{"formula": "Tl2Ca2O3", "sg": "R-3m", "xc": "a calculation of effective masses (r2SCAN on HSE06's structure, without spin-orbit coupling)", "largest principal effective mass of holes [m_e]": 2.40, "splitting between the top two valence bands at the VBM [eV]": 0.64, "closest approach in energy of the next band to the lowest conduction band in the vicinity of the CBM [eV]": 0.37, "smallest energy separation to the next band among states near the valence band maximum [eV]": 0.06}
{"formula": "Zn3Be2Te5", "sg": "C2", "xc": "r²SCAN", "largest principal effective mass of holes [m_e]": 0.567, "splitting between the top two valence bands at the VBM [eV]": 0.02, "n-type Fermi surface complexity factor N_v*K*": 2.3}
{"formula": "HfSb2O6", "sg": "P3", "xc": "r2SCAN+D4", "largest principal effective mass of holes [m_e]": 0.81, "hole density-of-states effective mass [m_e]": 0.64, "splitting between the top two valence bands at the VBM [eV]": 1.86, "smallest energy separation to the next band among states near the valence band maximum [eV]": 1.76}
{"formula": "SmSI", "sg": "R-3m", "xc": "r²SCAN", "largest principal effective mass of holes [m_e]": 1.23, "hole density-of-states effective mass [m_e]": 0.90, "splitting between the top two valence bands at the VBM [eV]": 0.64, "smallest energy separation to the next band among states near the valence band maximum [eV]": 0.54}
{"formula": "alpha-SnO", "xc": "r²SCAN", "largest principal effective mass of holes [m_e]": 2.24, "splitting between the top two valence bands at the VBM [eV]": 3.00, "closest approach in energy of the next band to the lowest conduction band in the vicinity of the CBM [eV]": 0.00, "smallest energy separation to the next band among states near the valence band maximum [eV]": 3.00, "r2SCAN conduction-band effective mass along the lightest intralayer direction [m_e]": 0.22, "largest-to-smallest conduction-band effective mass ratio in the layer plane from r2SCAN": 1.0}
{"formula": "Li5BiO5", "sg": "C2/m", "xc": "r²SCAN", "largest principal effective mass of holes [m_e]": 4.95, "splitting between the top two valence bands at the VBM [eV]": 0.60, "closest approach in energy of the next band to the lowest conduction band in the vicinity of the CBM [eV]": 3.14, "smallest energy separation to the next band among states near the valence band maximum [eV]": 0.11}
{"formula": "Zn3Te2I2", "sg": "Pmn2_1", "xc": "r2SCAN+D4", "remark": "or more", "largest principal effective mass of holes [m_e]": 50}
{"formula": "hexagonal Rb3Bi", "sg": "P6_3/mmc", "xc": "r2SCAN+rVV10", "largest principal effective mass of holes [m_e]": 2.67, "splitting between the top two valence bands at the VBM [eV]": 0.11, "closest approach in energy of the next band to the lowest conduction band in the vicinity of the CBM [eV]": 2.01, "smallest energy separation to the next band among states near the valence band maximum [eV]": 0.00, "mean effective mass m* of the heavier charge carrier [m_e]": 2.53, "electron–hole directional contrast": 1.8}